{"compound": "bare Ir(111) slab", "system": "surface Ir atom (bonded to 9 Ir, and to O of the adsorbate; level with the adsorbate-free surface's top heavy atom) beside reacted SOCl2 (split into OS (on Ir) and 2 × Cl (on Ir)), adsorbate coverage of 0.98 per nm²", "method": "r2SCAN+rVV10", "remark": "other products may be lower", "shortest Ir–Ir bond length [Å]": 2.66, "maximum bond distance r_max(Ir–Ir) [Å]": 2.77, "d(Ir–O_ads) [Å]": 2.08}